DFT results

H-covered Ge(111) with one adatom bound to each topmost Ge, etch step Cl2(g) → Cl (on a further Ge) + Cl (on a further Ge), with the surface's Ge-Ge and Ge-Ge parted, and Ge-H formed (the first reaction of Cl2 near the Ge-Ge back bond of (*Ge)2GeCl2; once the site has reacted with 1 HCl), lateral cell size: 1.25 nm² | transition-state theory on RPBE//r2SCAN+rVV10 (remark: r2SCAN+rVV10 missed its lab check on barriers; a lower path may exist; another bond may react more easily) | log10 of the rate of crossing the barrier in s⁻¹ (from the gas at 1 Torr, per free site, 25 °C) -10.7 | log10 of the rate of crossing the barrier in s⁻¹ (from the gas at 1 Torr, per free site, 250 °C) -4.7 | log10 of the rate of crossing the barrier in s⁻¹ (from the gas at 1 Torr, per free site, 600 °C) -1.4
α-cristobalite SiO2(101) surface with 4.9 single silanol groups/nm², reaction Ga-O-H* + ZnEt2 → Ga-O-ZnEt* + C2H6 (next cycle's ligand exchange; following O-H* + GaMe3 → O-GaMe2* + CH4 and then O-GaMe2* + H2O → O-GaMe(OH)* + CH4 and then O-GaMe(OH)* + H2O → O-Ga(OH)2* + CH4; the grafted Ga is bonded to one O and one OH of the surface), computational cell spanning 1.63 nm^2 | transition-state theory on RPBE//r2SCAN+rVV10 (remark: r2SCAN+rVV10 missed its lab check on barriers; the starting surface has a lower form) | log10 of the rate of crossing the barrier in s⁻¹ (from the gas at 1 Torr, per free site, 100 °C) -16.2 | log10 of the rate of crossing the barrier in s⁻¹ (from the gas at 1 Torr, per free site, 200 °C) -12.7 | log10 of the rate of crossing the barrier in s⁻¹ (from the gas at 1 Torr, per free site, 300 °C) -10.4 | log10 of the rate of crossing the barrier in s⁻¹ (from the gas at 1 Torr, per free site, 400 °C) -8.7